Simulation summary

We ran r²SCAN on HfNiP (space group P6<sub>3</sub>/mmc) and found that its resistivity times mean free path, ρλ (along c) is 11.54 10⁻¹⁶ Ω m².

We ran HSE on MgRh<sub>2</sub>NiC (space group P4/mmm) and found that its elastic constant C33 is 341.6 GPa, its elastic constant C44 is 80.19 GPa, its Poisson's ratio (Hill average) is 0.294, its longitudinal speed of sound in a polycrystal is 6.558 km/s, its transverse speed of sound in a polycrystal is 3.544 km/s and its elastic Debye temperature is 512.2 K.